## Cu2LiCsS4 (space group I-42m, no. 121)
r2SCAN+rVV10 results
calculated direct band gap: 1.74 eV

## Ni4H3(001) surface (space group I4/mmm, no. 139)
r2SCAN results
E_surf: 1.66 J/m2